First-principles data

We ran r²SCAN on the (100) surface of TiSi (space group Cmmm) (3.6 Å film) and found that its mean distance to the nearest neighbour is 2.665 Å, its distance between the film's outermost nuclei is 2.003 Å and its shortest distance between two atoms is 2.665 Å. We ran LDA on the (110) surface of GaPO4 (space group C2221) (14.5 Å film) and found that its mean distance to the nearest neighbour is 1.584 Å, its distance between the film's outermost nuclei is 12.82 Å and its shortest distance between two atoms is 1.514 Å. When AlB2-type yttrium diboride (11-20) (slab thickness = 6.5 Å) is calculated with PBEsol, the mean distance to the nearest neighbour is 1.996 Å, the distance between the film's outermost nuclei is 5.242 Å and the shortest distance between two atoms is 1.636 Å. When the (010) surface of Ga5As3Sb2 (space group Cm) (4.2 Å film) is calculated with PBE, the mean distance to the nearest neighbour is 2.489 Å, the distance between the film's outermost nuclei is 3.090 Å and the shortest distance between two atoms is 2.441 Å. We ran PBEsol on Au3Cd2 (001) (space group C2/m) (slab thickness = 14.2 Å) and found that its mean distance to the nearest neighbour is 2.796 Å, its distance between the film's outermost nuclei is 12.55 Å and its shortest distance between two atoms is 2.723 Å. We ran PBE on a (001) film of NbB (about 8 Å thick, with Ta for the outermost Nb) and found that its mean distance to the nearest neighbour is 2.075 Å, its height between the outermost atoms is 6.165 Å and its distance from a replaced site to the nearest atom of the rest of the film is 2.326 Å. When the (001) face of Ag (elemental silver) (space group Fm-3m) (slab thickness = 6.2 Å) is calculated with PBE, the mean distance to the nearest neighbour is 2.903 Å, the distance between the film's outermost nuclei is 4.064 Å and the shortest distance between two atoms is 2.903 Å. When the (001) face of MnSe (manganese(II) selenide) (space group Fm-3m) (slab thickness = 12.8 Å) is calculated with LDA, the mean distance to the nearest neighbour is 2.507 Å, the distance between the film's outermost nuclei is 10.45 Å and the shortest distance between two atoms is 2.453 Å. We ran PBE on an atomically thin sheet of ordered Cd0.25Hg0.25Zn0.5Cl2 and found that its mean distance to the nearest neighbour is 2.529 Å, its height between the outermost atoms is 2.858 Å, its lattice constant a is 7.529 Å, its lattice constant b is 13.13 Å, its mean distance from Cd to its 6 nearest neighbours is 2.659 Å and its mean distance from Hg to its 6 nearest neighbours is 2.694 Å. When L11 PtCu (11-20) (space group R-3m) (slab thickness = 9.6 Å) is calculated with PBE, the mean distance to the nearest neighbour is 2.616 Å, the distance between the film's outermost nuclei is 8.020 Å and the shortest distance between two atoms is 2.583 Å. When Zr4CN (010) (space group Cmmm) (slab thickness = 11.5 Å) is calculated with PBEsol, the mean distance to the nearest neighbour is 2.246 Å, the distance between the film's outermost nuclei is 10.55 Å and the shortest distance between two atoms is 2.201 Å. When NiFe (10-10) (space group R-3m) (slab thickness = 5.1 Å) is calculated with PBE, the mean distance to the nearest neighbour is 2.449 Å, the distance between the film's outermost nuclei is 4.201 Å and the shortest distance between two atoms is 2.430 Å. We ran PBEsol on the (110) face of HfSiO4 (hafnium orthosilicate) (space group F-43m) (slab thickness = 11.6 Å) and found that its mean distance to the nearest neighbour is 1.671 Å, its distance between the film's outermost nuclei is 10.99 Å and its shortest distance between two atoms is 1.545 Å. When the (110) surface of zinc-blende BP (space group F-43m) (11.3 Å film) is calculated with PBE, the mean distance to the nearest neighbour is 1.938 Å, the distance between the film's outermost nuclei is 9.917 Å and the shortest distance between two atoms is 1.896 Å. When ZrTaC2 (10-10) (space group R-3m) (slab thickness = 5.6 Å) is calculated with PBEsol, the mean distance to the nearest neighbour is 2.072 Å, the distance between the film's outermost nuclei is 4.435 Å and the shortest distance between two atoms is 1.989 Å. When γ-titanium aluminide (110) (slab thickness = 5.9 Å) is calculated with PBEsol, the mean distance to the nearest neighbour is 2.767 Å, the distance between the film's outermost nuclei is 3.918 Å and the shortest distance between two atoms is 2.752 Å.